First-principles data

According to r2SCAN+rVV10, PtRhBa2 (R3m, rhombohedral) has a R at λ = 450 nm of 43 %, a R at λ = 550 nm of 42 %, a R at λ = 633 nm of 44 % and a R at λ = 650 nm of 46 %. At the r2SCAN level, Ti5MoRh4 (P4/mmm) shows a R at λ = 450 nm of 47 %, a R at λ = 550 nm of 51 %, a R at λ = 633 nm of 54 % and a R at λ = 650 nm of 55 %.